DFT results

Formula	Case	Functional	Calculated band gap [eV]	experiment
wurtz-stannite CZSiS	uniaxial strain ∥ [001]: +0.75%	RS-DDH	2.7	unstrained Cu2ZnSiS4 (orthorhombic, wurtzite-derived, Pmn21): band gap = 3.04 eV